r2SCAN+rVV10 gives NaTl2CaCl5 [No. 36] an average volume per atom of 27.8 Å3/atom. r²SCAN predicts that Mn2NiCuSb2 [No. 160] has an ε2^inter(0.5 eV) of 24, an ε2^inter(0.75 eV) of 11, an ε2^inter(1 eV) of 5.0, an ε2^inter(1.25 eV) of 7.7, an ε2^inter(1.5 eV) of 8.5 and an ε2^inter(2 eV) of 10.